* Ba1 Co2 Gd1 O5 in P4/mmm: HSE06 largest absolute integrated magnetization in any Gd atomic sphere 6.91 μ_B, largest absolute integrated magnetization in any Co atomic sphere 2.24 μ_B
* Cl8 Cs3 Re1 in P63mc: r²SCAN+rVV10 average volume per atom 31.8 A^3/atom
* B12 Cs2 H12 in Fm-3: r²SCAN shifted to the HSE06 gap absorption threshold for vertical transitions at α = 10 μm⁻¹ 7.33 eV, linear absorption coefficient (direct transitions, 589 nm) 0.00 per μm, ideal solar cell efficiency for a 0.5 μm thick absorber with direct absorption only 0.0 %
* Bi6 In5 in Immm: r²SCAN+rVV10 reflectance (λ = 450 nm) 76 %, reflectance (λ = 550 nm) 74 %, reflectance (λ = 633 nm) 75 %, reflectance (λ = 650 nm) 75 %
* Sc2AsP in P4/mmm: r²SCAN reflectance (λ = 450 nm) 40 %, reflectance (λ = 550 nm) 41 %, reflectance (λ = 633 nm) 42 %, reflectance (λ = 650 nm) 43 %
* F5 Th1 Tl1 in P21/c: r²SCAN average volume per atom 16.5 A^3/atom
* Au2 Ca1 Zn3 in P6/mmm: r²SCAN computed E_g^SOC 0.00 eV
* Zr6PdIn in I4/mmm: r²SCAN mean Bader atomic volume of zirconium 20.8 Å^3, mean Bader atomic volume of palladium 24.7 Å^3, mean Bader atomic volume of indium 24.9 Å^3
* Li3Sc3TiTe8 in R-3m: r²SCAN+rVV10 total DOS at the Fermi energy calculated with SOC 0.11 per eV per atom
* Al1 Co2 Hf1 in Fm-3m: r²SCAN ħω_p 4.01 eV, root mean square (RMS) electron velocity on the Fermi surface 6.08 ×10⁵ m/s, resistivity–mean free path product (ρλ) 18.8 ×10⁻¹⁶ Ω m²
* Cu1 Mo1 Ti4 in P4/mmm: r²SCAN average volume per atom 15.7 A^3/atom
* Cu3 Fe2 Pt2 in C2/m: r²SCAN Fe 3d orbital occupancy per atom 6.6, DOS-weighted average of E − E_F over occupied Fe 3d states -3.36 eV, Pt 5d orbital occupancy per atom 9.1, DOS-weighted average of E − E_F over occupied Pt 5d states -3.81 eV, Cu 3d orbital occupancy per atom 9.8, DOS-weighted average of E − E_F over occupied Cu 3d states -2.91 eV
* Cu1 Fr1 Gd2 S4 in Cmcm: HSE06 computed E_g^dir 1.91 eV, computed E_g^SOC 1.87 eV
* S8 Ta3 W1 in Imm2: r²SCAN+rVV10 minimum W–S interatomic distance 2.42 angstrom, minimum Ta–S interatomic distance 2.45 angstrom
* Fe3 P4 Pt1 in Pm: r²SCAN bulk elastic modulus 200 GPa
* full-Heusler Co2TiSi: r²SCAN net magnetization 0.50 T, degree of spin polarisation at the Fermi energy 100 %; vs experiment: saturation moment per atom 0.49 μB (L2_1)
* Bi1 Cs1 Mg4 Sb2 in P4/mmm: HSE06 computed electronic band gap 1.17 eV
* Mg3Pd2Sn in Cmmm: r²SCAN unscreened Drude plasma frequency ħω_p 5.15 eV, unscreened plasma energy (minimum over polarisation directions) 3.69 eV, lowest volume plasmon energy E_p 12.79 eV, −ε′/ε″ (633 nm) 0.17, solar-weighted absorptance of an optically thick sample 36 %, visible light transmission (VLT) through a 10 nm film 21 %
* Au1 O3 Sb1 in C2/m: r²SCAN real part ε_1 of the complex permittivity for 633 nm light 5.0, ε_2 at 633 nm 0.12
* CaS2O3·6H2O in P-1: r²SCAN+rVV10 shifted to the HSE06 gap index of refraction at 41° to the b-axis for a wavelength of 589 nm 1.61, index of refraction at 31° to the a-axis for a wavelength of 589 nm 1.63, refractive index (589 nm, 40° from c) 1.69
* Mn1 O2 Se2 Y2 in Cmc21: r²SCAN E_hull 58 meV atom⁻¹, crystal binding energy relative to isolated atoms 5.83 eV atom⁻¹, mass per unit volume 5.44 g/cm3
* CoRu4Ir in Amm2, 193Ir Mössbauer spectrum: r²SCAN Ir isomer shift relative to Ir metal 1.04 mm/s
* C15H16AgN3O3S in P-1: r²SCAN+rVV10 electron effective mass m_e* (10° off the b-axis) 1.9 m_0, effective electron mass at 8° to the ab-plane normal 5.0 m_0, effective mass of electrons at an angle of 16° to the normal of the (100) plane 10 m_0
* Mo1 N4 Sr3 in C2/c: r²SCAN energy separation between the two highest valence bands 0.00 eV
* Al2 Na1 O6 P1 in C2/c: r²SCAN mean Bader atomic volume of sodium 8.7 Å^3, mean Bader atomic volume of aluminum 3.4 Å^3, mean Bader atomic volume of phosphorus 2.7 Å^3, mean Bader atomic volume of oxygen 16.2 Å^3
* La2 Mg5 Zn12 in R-3m: r²SCAN principal EFG component V_zz at the La site -1.26 ×10²¹ V/m², EFG asymmetry (La) 0.00, La quadrupolar coupling magnitude 6.25 MHz, highest pure quadrupole resonance frequency of lanthanum 1.34 MHz
* CaPuGe2O7 in C2: r²SCAN+U E_hull 60 meV atom⁻¹, mass per unit volume 5.64 g/cm3
* PtC4N2H16Cl6 in Immm: HSE06 computed electronic band gap 3.58 eV
* Ge1 Ni2 in Pmmn: r²SCAN mean Bader atomic volume of nickel 11.1 Å^3, mean Bader atomic volume of germanium 13.1 Å^3
* Ba2Mg3In5 in P-4m2: r²SCAN unscreened Drude plasma frequency ħω_p 4.14 eV, unscreened plasma energy (minimum over polarisation directions) 2.79 eV, lowest volume plasmon energy E_p 10.20 eV, −ε′/ε″ (633 nm) 0.20, solar-weighted absorptance of an optically thick sample 38 %, visible light transmission (VLT) through a 10 nm film 21 %
* Al1 Ga1 Ni4 Zr2 in P-3m1: r²SCAN reflectance (λ = 450 nm) 50 %, reflectance (λ = 550 nm) 45 %, reflectance (λ = 633 nm) 42 %, reflectance (λ = 650 nm) 41 %
* Mg4AgAu in C2/m: r²SCAN CIE 1976 lightness 90, a* (CIELAB colour) 0.00, colour coordinate b* -2, CIELAB chroma C* 2